According to r2SCAN+D4, orthorhombic aluminum fluoride oxide (Pmmn, No. 59) (orbitals: Al F O) has an O p-projected share of the highest occupied states of the isolated monolayer of 98 %, an Al s-orbital character of the CBM in the freestanding monolayer of 58 %, a monolayer CBM Al(p) fraction of 13 %, a F s-orbital character of the CBM in the freestanding monolayer of 9 %, a monolayer CBM F(p) fraction of 2 % and an O s-orbital character of the CBM in the freestanding monolayer of 9 %.